First-principles data

When tetragonal ordered CsCaAs$_{0.5}$P$_{0.5}$ [P4mm, #99] is calculated with DFT (r2SCAN), the heat of formation is -1.02 eV/atom.
When rhombohedral chromium gallium carbide [R3m, #160] is calculated with hybrid DFT (HSE06), the heat of formation is 0.37 eV/atom.
We ran RPA@r2SCAN on trigonal HfN$_3$Y$_2$ [P-3m1, #164] and found that its heat of formation is -1.90 eV/atom.
When rhombohedral BaCuIrNi [R3m, #160] is calculated with DFT (PBEsol), the heat of formation is -0.05 eV/atom.
We ran DFT (PBEsol) on rhombohedral ordered ZnS$_{0.5}$Te$_{0.5}$ [R3m, #160] and found that its heat of formation is -0.54 eV/atom.
We ran DFT (r2SCAN) on tetragonal CuRh$_2$Ta [P4/mmm, #123] and found that its heat of formation is -0.49 eV/atom.
When monoclinic Mg$_3$S$_2$Se$_4$Zn$_3$ [Cm, #8] is calculated with PET-MAD-S 1.6 (machine-learned potential), the heat of formation is -1.21 eV/atom.
When orthorhombic AlMoPtTi [Pmmm, #47] is calculated with DFT (PBEsol), the heat of formation is -0.65 eV/atom.
We ran SOGGA on cubic Lu$_3$Zr [Pm-3m, #221] and found that its heat of formation is 0.07 eV/atom.
When orthorhombic ordered Ba$_{0.5}$Sr$_{0.5}$InN [Imma, #74] is calculated with PET-OMAD-S (machine-learned potential), the heat of formation is -0.45 eV/atom.
We ran r2SCAN+SOC on trigonal LaSc [P-3m1, #164] and found that its heat of formation is 0.07 eV/atom.
We ran MS-PBEl on In4AlP5 [Imm2] and found that its heat of formation is -0.31 eV/atom.
When Pb3Cd2SeTe4 [R-3m] is calculated with TM, the heat of formation is -0.38 eV/atom.
We ran RPA@r2SCAN on cubic ReV [Pm-3m, #221] and found that its heat of formation is -0.38 eV/atom.
When Ga3B2P5 [Imm2] is calculated with AM05, the heat of formation is -0.26 eV/atom.
We ran hybrid DFT (HSE06) on LaIrAl6 [P4/mmm] (remark: doubtful: it includes the strain energy of another functional's geometry) and found that its heat of formation is -0.64 eV/atom.
When tetragonal AlCu$_3$ [I4/mmm, #139] is calculated with MACE-MPA-0 (machine-learned potential), the heat of formation is -0.19 eV/atom. When AlCu3 (phase not stated) is measured, the formation enthalpy is -16.8 kcal/mol, or -0.182 eV/atom (298 K).
We ran DFT (r2SCAN) on tetragonal GeSi$_3$TaW [P4mm, #99] and found that its heat of formation is -0.24 eV/atom.
We ran hybrid DFT (HSE06) on hexagonal GePdTi [P6$_3$/mmc, #194] (remark: doubtful: it includes the strain energy of another functional's geometry) and found that its heat of formation is -0.71 eV/atom.
We ran DFT-LDA on hexagonal AlNiP [P-6m2, #187] and found that its heat of formation is -0.36 eV/atom.
We ran r2SCAN+SOC on La2AgCu [Fm-3m] and found that its heat of formation is -0.17 eV/atom.
When orthorhombic As$_2$Te$_5$ [Fdd2, #43] is calculated with PET-OMat-S (machine-learned potential), the heat of formation is 0.07 eV/atom.
We ran DFT (r2SCAN) on monoclinic Pd$_3$Ti$_2$ [C2/m, #12] and found that its heat of formation is -0.59 eV/atom.
When Sn2HfGeN4 [Cm] is calculated with DFT (PBEsol) (remark: doubtful: two programs disagree under PBEsol), the heat of formation is -0.40 eV/atom.